Computed values

DFT (PBEsol) predicts that the (110) surface of Fe2CoNiB2 (Fmm2) (5.3 Å film) has a mean distance to the closest neighbouring atom of 2.033 angstrom, a z_max − z_min of the slab's atomic positions of 4.611 angstrom and a minimum interatomic distance of 1.962 angstrom.